1. bare Mo(110), surface Mo atom (bonded to 10 Mo, and to F of the adsorbate; level with the adsorbate-free surface's top heavy atom; one of 5 alike) beside reacted SF4 (split into S (on Mo) and 4 × F (on Mo)), coverage 0.89 per nm²: r2SCAN on r2SCAN+rVV10 geometries (remark: other products may be lower) Bader effective charge of molybdenum in the ground state 0.23 e, Bader atomic charge q(Mo) in the core-hole final state, hole charge counted -0.20 e, difference between the highest and lowest initial-state Mo 3d5/2 shifts of like atoms 0.16 eV
2. amorphous SiO2 film with Mo(110) top and bottom electrodes and 1.8 × 10¹⁴ cm⁻² of extra oxygen, Mo atom (bonded to 1 F at 2.14 Å and 9 Mo at 2.64 to 3.15 Å; bonded to the added F; in the electrode's outer plane) at interstitial F (1.7 Å into the amorphous SiO2 from the electrode's outer plane) in a stack: DFT-r2SCAN (remark: one small model of the interface; the stack has a lower, rebuilt form) Bader atomic charge Q_B(Mo) in the electronic ground state 0.27 e
3. interstitially incorporated Mo in amorphous TiSi2O6, defect charge 0, ensemble average over cells: DFT-r2SCAN (remark: a learned potential made the glass; charge or spin leaves the guest in some cells; an electronic state is unsure) Bader charge on the molybdenum (Mo) atom at the migration transition state 1.11 e, net spin moment at the transition state of migration 2 μ_B, first-neighbor distance of Mo at the saddle point for migration 1.98 Å, strain energy of the amorphous host at the migration saddle point 3.67 eV
4. W2N [I41/amd], Mo migration by the interstitial mechanism: DFT-r2SCAN molybdenum Bader net charge in the minimum-energy state -0.03 e, m_Mo, lowest-energy state 0 μ_B, ground-state relaxation volume 23.6 Å^3, closest Mo-W contact in the lowest-energy structure 2.34 Å, closest Mo-N contact in the lowest-energy structure 2.49 Å
5. bare Ir(111), Mo atom (in Cl3Mo; bonded to 3 Cl, and to 3 Ir of the surface) of the adsorbed product of the step MoCl4* → MoCl3* + Cl* (earlier: MoCl5 dissociates at its bond to Cl), coverage 0.98 per nm²: r2SCAN on r2SCAN+rVV10 geometries (remark: the product may have lower forms) Bader effective charge of molybdenum in the ground state 1.45 e, Bader atomic charge q(Mo) in the core-hole final state, hole charge counted 1.00 e, extra electrons in the adsorbate's Bader volumes with the core hole relative to the ground state (overestimate of charge transfer) 1.30